[HSE] Rb2NaSbCl6 (Fm-3m): computed band gap = 3.89 eV
[r2SCAN+U] NaLiFeCl4 (Imma): computed band gap = 2.98 eV
[HSE] YBiSiO5 (Pbca): computed band gap = 5.26 eV
[HSE] HgCdBr4 (P-4m2): computed band gap = 2.86 eV
[HSE] KLu(SeO4)2 (R-3): computed band gap = 6.00 eV
[r²SCAN] FeCu2 (I4/mmm): computed band gap = 0.00 eV
[HSE] MgRu2O6 (P321): computed band gap = 1.04 eV
[GW (G0W0@r2SCAN)] Tl3AsO4 (P63): computed band gap = 4.22 eV